Simulation summary

AlRu2Tm [Fm-3m, #225] | DFT (PBEsol) | formation enthalpy -0.42 eV atom⁻¹